clean Cu(111), tricarbonyl(2,3-dimethylbutadiene)ruthenium adsorbed on a full inhibitor layer of butanethiol (bound by BuSH → C4H9S* + ½ H2; 6.1 per nm²), 1.48 nm² cell by transition-state theory on optB88-vdW//r2SCAN+rVV10 (remark: not checked against measurements; with estimated vibrations) → base-10 logarithm of the rate constant for desorption of the intact molecule in s⁻¹ at 150 °C 12.8
wurtzite-structure (B4) CoO(0001) with 5.7 bridging OH per nm², standing in for the native oxide of cobalt, acetylacetone (enol) adsorbed, 1.40 nm² cell by transition-state theory on rev-vdW-DF2//r2SCAN+rVV10 (remark: not checked against measurements; this method nearly closes the oxide's gap) → base-10 logarithm of the rate constant for desorption of the intact molecule in s⁻¹ at 150 °C 12.0